{"formula": "bare Cu(111) plus 9.1 Cl/nm²", "case": "one impact of a neutral 15 eV Ar atom, incident along the normal, aimed at a point 0.1 Å from the highest atom, which is Cl, on a line that passes 0.11 Å from Cl 1.6 Å above the top and 1.10 Å from Cu 0.4 Å below the top, slab at 0 K, depths below the host's highest atom, negative above it", "xc": "r2SCAN molecular dynamics", "remark": "one trajectory, not a mean", "depth of the projectile at t = 1.3 fs [Å]": -5.26, "depth of the projectile at t = 8.9 fs [Å]": -4.61, "depth of the projectile at t = 16.7 fs [Å]": -3.96, "depth of the projectile at t = 25.1 fs [Å]": -3.33, "depth of the projectile at t = 29.5 fs [Å]": -3.09, "depth of the projectile at t = 58.3 fs [Å]": -3.00}
{"formula": "restructured a-Si₃N₄ with NH₂ and NH", "case": "one impact of a neutral 5 eV O atom, incidence: normal, impact parameters: 1.12 Å (N, 4.2 Å deep) and 0.41 Å (Si, 5.2 Å deep), slab temperature: 0 K, depth origin: topmost host atom, positive downward", "xc": "r2SCAN molecular dynamics", "remark": "one trajectory, not a mean; a learned potential made the glass", "depth of the projectile at t = 266.9 fs [Å]": 4.00}
{"formula": "F-bearing amorphous Al₂O₃, rearranged", "case": "one impact of a neutral 25 eV Ar atom, incidence along the surface normal, impact parameter 1.32 Å with respect to F at height 0.7 Å and 1.45 Å with respect to Al at depth 0.5 Å, surface temperature 0 K, depth counted downward from the top host atom", "xc": "r2SCAN molecular dynamics", "remark": "one trajectory, not a mean; a learned potential made the glass", "depth of the projectile at t = 37 fs [Å]": -0.26, "depth of the projectile at t = 42.1 fs [Å]": -0.02, "depth of the projectile at t = 72.7 fs [Å]": 0.44, "depth of the projectile at t = 108.1 fs [Å]": -0.23, "depth of the projectile at t = 122.8 fs [Å]": -0.72, "depth of the projectile at t = 153.3 fs [Å]": -1.85}
{"formula": "F-bearing amorphous SiO₂, rearranged", "case": "one impact of a neutral 5 eV Cl atom, incidence: normal, impact parameters: 0.56 Å (F, 1.4 Å deep) and 0.92 Å (Si, 2.3 Å deep), slab temperature: 0 K, depth origin: topmost host atom, positive downward", "xc": "r2SCAN molecular dynamics", "remark": "one trajectory, not a mean; a learned potential made the glass", "depth of the projectile at t = 124.2 fs [Å]": 0.94, "depth of the projectile at t = 166.2 fs [Å]": 1.00, "depth of the projectile at t = 250.2 fs [Å]": 0.31, "depth of the projectile at t = 280.2 fs [Å]": -0.33, "depth of the projectile at t = 304.2 fs [Å]": -0.94, "depth of the projectile at t = 352.2 fs [Å]": -2.16}
{"formula": "Si(100)-(2×1), with one F on each dimer atom", "case": "one impact of a neutral 5 eV F atom, incident along the normal, on a line that passes 1.31 Å from Si 2.5 Å below the top and 0.63 Å from Si 3.9 Å below the top, slab at 0 K, depths below the host's highest atom, negative above it", "xc": "r2SCAN molecular dynamics", "remark": "one trajectory, not a mean", "depth of the projectile at t = 1.2 fs [Å]": -3.48, "depth of the projectile at t = 9.9 fs [Å]": -2.85, "depth of the projectile at t = 18.5 fs [Å]": -2.22, "depth of the projectile at t = 27 fs [Å]": -1.59, "depth of the projectile at t = 35.4 fs [Å]": -0.96, "depth of the projectile at t = 43.3 fs [Å]": -0.32}
{"formula": "adsorbate-free TiN(100)", "case": "one impact of a neutral 50 eV Ar atom, incident at 75° from the normal, on a line that passes 1.63 Å from N at the top and 1.45 Å from Ti 0.2 Å below the top, slab at 0 K, depths below the host's highest atom, negative above it", "xc": "r2SCAN molecular dynamics", "remark": "one trajectory, not a mean", "depth of the projectile at t = 152 fs [Å]": -4.15}
{"formula": "bare Si0.5Ge0.5(100), with buckled dimers (p(2×2))", "case": "one impact of a neutral 15 eV Ar atom, incident along the normal, aimed at a point 0.1 Å from the highest atom, which is Ge, on a line that passes 0.09 Å from Ge at the top and 1.84 Å from Ge 1.7 Å below the top, slab at 0 K, depths below the host's highest atom, negative above it", "xc": "r2SCAN molecular dynamics", "remark": "the slab is thin for this impact; one trajectory, not a mean", "depth of the projectile at t = 1.3 fs [Å]": -3.89, "depth of the projectile at t = 8.9 fs [Å]": -3.24, "depth of the projectile at t = 16.7 fs [Å]": -2.59, "depth of the projectile at t = 24.8 fs [Å]": -1.95, "depth of the projectile at t = 32.9 fs [Å]": -1.48, "depth of the projectile at t = 46.9 fs [Å]": -1.47}
{"formula": "fluorinated monoclinic HfO2(-111), with 18.3 F per nm²", "case": "one impact of a neutral 5 eV F atom, incident along the normal, aimed at a point 0.1 Å from the highest Hf atom, on a line that passes 0.54 Å from F 1.8 Å above the top and 0.10 Å from Hf at the top, slab at 0 K, depths below the host's highest atom, negative above it", "xc": "r2SCAN molecular dynamics", "remark": "one trajectory, not a mean", "depth of the projectile at t = 1.3 fs [Å]": -4.54, "depth of the projectile at t = 10.1 fs [Å]": -3.91, "depth of the projectile at t = 19 fs [Å]": -3.28, "depth of the projectile at t = 23.7 fs [Å]": -3.03, "depth of the projectile at t = 35.1 fs [Å]": -2.80, "depth of the projectile at t = 54.6 fs [Å]": -2.55}
{"formula": "GaN (0001) bearing three Cl atoms for each four Ga atoms of the top layer", "case": "one impact of a neutral 35 eV Ar atom, normally incident, offset 0.1 Å from the centre of the widest interatomic gap at the top, straight-line path 0.89 Å from the Ga 0.1 Å below the top and 0.96 Å from the N 0.7 Å below the top, Ts = 0 K, depth positive into the host from its highest atom, negative above", "xc": "r2SCAN molecular dynamics", "remark": "one trajectory, not a mean", "depth of the projectile at t = 33.3 fs [Å]": -0.91, "depth of the projectile at t = 65 fs [Å]": -0.81, "depth of the projectile at t = 123.8 fs [Å]": -2.45, "depth of the projectile at t = 181.5 fs [Å]": -4.27, "depth of the projectile at t = 219.3 fs [Å]": -5.55}
{"formula": "bare W(110) surface", "case": "one impact of a neutral 50 eV Ar atom, angle to normal: 30°, impact parameters: 1.73 Å and 0.96 Å (two top-layer W atoms), slab temperature: 0 K, depth origin: topmost host atom, positive downward", "xc": "r2SCAN molecular dynamics", "remark": "one trajectory, not a mean", "depth of the projectile at t = 0.8 fs [Å]": -4.24, "depth of the projectile at t = 5 fs [Å]": -3.68, "depth of the projectile at t = 9.2 fs [Å]": -3.12, "depth of the projectile at t = 13.4 fs [Å]": -2.55, "depth of the projectile at t = 17.6 fs [Å]": -1.99, "depth of the projectile at t = 21.9 fs [Å]": -1.44}